| Formula | Case | Method | Remark | Result |
|---|---|---|---|---|
| O vacancy near the interface of SiO2 on Si0.75Ge0.25(001) at the in-plane lattice constant of Si | 2.0 Å into the amorphous SiO2 from interface 1, total charge 0, reaction: Si-Si + H2O → Si-OH + H-Si | hybrid DFT (HSE06) | one path at one site in one model; not checked against measurements | energy change from the isolated neutral site and gaseous H2O to the initial state 0.04 eV; E_TS relative to neutral site + H2O(g) 1.12 eV; final-state energy relative to the isolated neutral site and gas-phase H2O -1.06 eV |
| near-interfacial regular Si-O bond in model 2 of the amorphous SiO2/InGaZnO4 stack, both layers being amorphous | 0.8 Å into the amorphous SiO2 from interface 2, total charge 0, reaction: Si-O + H2O → Si-OH + H-O | r²SCAN+rVV10 | one path at one site in one model; an end point may not be fully relaxed; not checked against measurements | energy change from the isolated neutral site and gaseous H2O to the initial state -0.51 eV |
| O vacancy near the interface of SiO2 on the (0001) and (000-1) faces of 4H-SiC | 3.1 Å into the amorphous SiO2 from interface 1, the Si face, (0001), of 4H-SiC against SiO2, total charge 0, reaction: Si-Si + H2O → Si-OH + H-Si | r²SCAN+rVV10 | one path at one site in one model; not checked against measurements | energy change from the isolated neutral site and gaseous H2O to the initial state -0.39 eV; final-state energy relative to the isolated neutral site and gas-phase H2O -1.27 eV |
| V_O close to the interface in SiO2/Si(001) model 2 | 1.4 Å into the Si from interface 1, total charge 0, reaction: Si-Si + H2O → Si-OH + H-Si | r²SCAN+rVV10 | one path at one site in one model; may include a change elsewhere in the stack; not checked against measurements | energy change from the isolated neutral site and gaseous H2O to the initial state -0.40 eV; E_TS relative to neutral site + H2O(g) 0.87 eV; final-state energy relative to the isolated neutral site and gas-phase H2O -0.47 eV |
| regular Hf-O bond near the interface of HfO2/nitrided SiO2 on Si(001) | 1.1 Å into the amorphous SiO2 from interface 2, the first interface of SiO2 with HfO2, total charge 0, reaction: Hf-O + H2O → Hf-OH + H-O | HISS | one path at one site in one model; not checked against measurements | energy change from the isolated neutral site and gaseous H2O to the initial state -0.21 eV |